Computed values

Crystal  Space group  experiment  Theory  Result
cesium silver bromide Cs₂AgBr₃  Pnma  -  r2SCAN+rVV10  density 4.46 g/cm³; energy above competing phases 3 meV/atom; cohesive energy 3.05 eV/atom
lead yttrium copper sulfide PbYCuS₃  Pnma  PbYCuS3 (orthorhombic): density 5.818 g/cm³ (calculated from X-ray cell)  r2SCAN+rVV10  density 5.89 g/cm³; energy above competing phases -13 meV/atom; cohesive energy 4.78 eV/atom
α-Zn₃P₂  P4₂/nmc  density 4.55 g/cm³ (288 to 298 K)  r2SCAN  density 4.69 g/cm³; energy above competing phases -73 meV/atom; cohesive energy 2.51 eV/atom
thorium nickel phosphide ThNi₂P₂  Pnma  -  r2SCAN  density 8.62 g/cm³; energy above competing phases -56 meV/atom; cohesive energy 5.52 eV/atom; states at Fermi level 0.48 per eV per atom
Rb2BiF5  Cmcm  -  r2SCAN  density 5.12 g/cm³; energy above competing phases 24 meV/atom; cohesive energy 3.82 eV/atom
titanium nitride Ti₅N₄  I4/mmm  -  r2SCAN  density 5.24 g/cm³; energy above competing phases 48 meV/atom; cohesive energy 6.50 eV/atom; states at Fermi level 0.36 per eV per atom
LiNb2Se4  Pnnm  -  r2SCAN  density 5.84 g/cm³; cohesive energy 4.67 eV/atom; states at Fermi level 0.46 per eV per atom
ThPt6B2  P6/mmm  -  r2SCAN  density 15.67 g/cm³; energy above competing phases -101 meV/atom; cohesive energy 6.58 eV/atom; states at Fermi level 0.21 per eV per atom
gadolinium nickel antimonide GdNiSb₂  P4/nmm  -  r2SCAN  density 8.44 g/cm³; energy above competing phases 54 meV/atom; cohesive energy 4.19 eV/atom; states at Fermi level 0.55 per eV per atom
RbOH  Pnma  RbOH (P21/m): density 3.203 g/cm³ (284 K)  r2SCAN  density 3.28 g/cm³; cohesive energy 3.36 eV/atom
Ac2TlIn  Pm-3m  -  r2SCAN+rVV10  density 9.38 g/cm³; energy above competing phases 34 meV/atom; cohesive energy 3.69 eV/atom; states at Fermi level 0.69 per eV per atom
BaGa  Cmcm  -  r2SCAN+rVV10  density 5.03 g/cm³; cohesive energy 3.08 eV/atom; states at Fermi level 0.823 per eV per atom
ordered Ga₁.₁₂₅Al₀.₈₇₅O₃  Pm  -  r2SCAN  density 5.02 g/cm³; energy above competing phases 3 meV/atom; cohesive energy 5.59 eV/atom
intermetallic MgAu₄  I4/m  -  r2SCAN  density 15.52 g/cm³; energy above competing phases 5 meV/atom; cohesive energy 3.41 eV/atom; states at Fermi level 0.27 per eV per atom
potassium holmium chloride K₂HoCl₅  Pnma  -  r2SCAN+rVV10  density 3.40 g/cm³; energy above competing phases -26 meV/atom
sodium palladium hydride NaPdH  I4/mmm  -  r2SCAN  density 4.95 g/cm³; energy above competing phases 40 meV/atom; cohesive energy 2.73 eV/atom; states at Fermi level 0.09 per eV per atom